formula & symmetry & system & method & remark & result \\
\hline
rhombohedral Al$_{2}$Ga$_{2}$BAs$_{5}$ & R3m, #160 & - & r²SCAN & - & volume 21.1 Å³ per atom \\
ferberite (WFeO$_{4}$) & - & (001)-oriented surface, 4.9 Å film & HSE06 & - & largest spin moment on one atom 3.421 μB \\
orthorhombic TiTa$_{2}$C$_{3}$ & Pmmm, #47 & - & WC & - & density of states within about 0.4 eV of the Fermi level 0.314 states/eV per atom \\
Sr6AlGaO2 & Fm-3m & - & r²SCAN & - & formation energy -1.32 eV per atom \\
(100)-oriented tetragonal HgCdS$_{2}$ surface & P$\bar{4}$m2, #115 & 6.2 Å film & HISS & doubtful: it includes the strain energy of another functional's geometry & surface energy 0.38 J/m² \\
trigonal Zn$_{2}$AgAu$_{2}$Ca & P$\bar{3}$m1, #164 & substitutional Li impurity at the Zn site, 1 in 12 & r²SCAN & - & lattice constant a 4.459 Å; lattice constant c 6.673 Å; mean distance from the doped site to its 7 nearest neighbours 2.694 Å; change in volume per atom 0.153 % \\
α-PbO2-type MnF$_{2}$ & - & neutral F vacancy, 24-atom cell & PBEsol & - & net spin moment of the cell 1 μB; largest spin moment on one atom 4.308 μB \\
monoclinic Al$_{5}$InAs$_{5}$Sb & Pm, #6 & neutral Sb self-interstitial, 24-atom cell, from the pure elements & PBEsol & - & formation energy 2.97 eV \\
tetragonal SnCd$_{2}$Se$_{4}$ & I$\bar{4}$, #82 & - & HSE06 & - & calculated widest gap near the Fermi level 1.709 eV; calculated gap between filled and empty levels 1.709 eV \\
monoclinic Sc$_{8}$Se$_{6}$Te$_{5}$S & Pm, #6 & - & MACE-MPA-0+D3(BJ) (machine-learned potential) & - & bulk modulus 29 GPa \\
rhombohedral TlRuF$_{6}$ & R$\bar{3}$m, #166 & - & PBEsol & - & electron effective mass 2.11 electron masses \\
tetragonal NiRbC$_{2}$N$_{2}$Cl & I4/mmm, #139 & - & r²SCAN & - & largest spin moment on one atom 1.638 μB \\
Pd3Ni & - & (0001) film, about 9 Å thick, with Pt for the outermost Pd & r²SCAN & - & magnetic moment 0.52 μB per atom \\
Ti4GaGe7 & C2 & neutral Ga vacancy, 48-atom cell, from the pure elements & r²SCAN & - & formation energy 1.24 eV \\
Sc2In2GaN5 & R3m & - & PET-OMat-S+D3(BJ) (machine-learned potential) & - & formation energy -0.81 eV per atom \\
tetragonal ScSr$_{2}$O$_{3}$F & P4/nmm, #129 & - & PBEsol & - & elastic constant C13 68.38 GPa; elastic constant C33 173.5 GPa; elastic constant C44 38.58 GPa; Poisson's ratio (Hill average) 0.300; longitudinal speed of sound in a polycrystal 6.025 km/s; transverse speed of sound in a polycrystal 3.223 km/s \\
(100)-oriented tetragonal Ni$_{2}$RhRu surface & I$\bar{4}$m2, #119 & 3.6 Å film & HSE12s & - & work function 4.91 eV \\
(001)-oriented cubic Al$_{12}$Si surface & Im$\bar{3}$, #204 & 11.4 Å film & PET-OMat-S (machine-learned potential) & - & surface energy 0.84 J/m² \\
(11$\bar{2}$0)-oriented trigonal BiSrCsBr$_{6}$ surface & P312, #149 & 11.5 Å film & PBEsol & - & calculated smallest direct gap 2.705 eV \\
(100)-oriented tetragonal Ga$_{4}$InSb$_{5}$ surface & I$\bar{4}$, #82 & 9.8 Å film & PBEsol & - & ionization energy 4.86 eV \\
InSb-IV & Cmcm, #63 & - & MN15-L & - & density of states within about 0.4 eV of the Fermi level 0.349 states/eV per atom \\
InAl3P3Sb & R3m & (11-20) surface, 8.1 Å film & HSE06 & - & electron affinity 3.96 eV \\
rhombohedral TiZrAs$_{2}$ & R3m, #160 & - & HSE06 & doubtful: it includes the strain energy of another functional's geometry & formation energy -1.13 eV per atom \\
monoclinic Al$_{7}$Zn$_{2}$Sr$_{3}$ & C2/m, #12 & neutral Al vacancy (7-fold site), 36-atom cell, from the pure elements & SevenNet-l3i5 (machine-learned potential) & - & formation energy 0.76 eV \\